At the transition-state theory on optB88-vdW//r2SCAN+rVV10 level, bis(cyclopentadienyl)dimethylhafnium adsorbed on a full inhibitor layer of 3-hexyne (bound by hexyne → C6H9* + ½ H2; 3.4 per nm²) on bare W(110) (1.48 nm² cell, gas at 10 Pa) (remark: not checked against measurements; with estimated vibrations) shows a common logarithm of the fraction of sites occupied by the intact molecule at equilibrium at 250 °C, disregarding reactions of -7.5.